Calculated properties

Formula & Space group & Method & Electrical resistivity of a square nanowire 8 nm wide at 300 K (r2SCAN) [micro-ohm cm] \\
\hline
Nb₂GaSb₃ & P-4m2 & r²SCAN & 108.0 \\
ScAlGe & Cmcm & r²SCAN & 31.1 \\
ThIrSi₂ & Cmcm & r²SCAN & 30.8 \\
LaSiH & Cmcm & r²SCAN & 51.4 \\
BaRu₂P₂ & I4/mmm & r²SCAN & 40.3 \\
MgIrCuBe & F-43m & r²SCAN & 19.2 \\
MgPdAl & Cmcm & r²SCAN & 18.5 \\
LuPd₂Au & P4/mmm & r²SCAN & 23.5 \\
CaNiBN & P4/nmm & r²SCAN & 55.7 \\
BaSrPd4 & F-43m & r²SCAN & 75.8 \\
Th₂Ag & I4/mcm & r²SCAN & 46.8 \\
CaNbB4 & P6/mmm & r²SCAN & 28.2 \\